Simulation summary

β-silicon carbide, Cr atom occupying a Si lattice site, charge state 0, 2 unpaired spins by hybrid DFT (HSE06) (remark: from a small supercell, whose images affect the defect strongly) => onsite force constant Φii of the chromium atom along any direction 22.4 eV/Å²